Calculated properties

At the RPA@r²SCAN level, titanium vanadium carbide (TiVC2) in P4/mmm shows a mixing energy relative to TiC and VC in the Fm-3m structure of 2.818 meV atom⁻¹.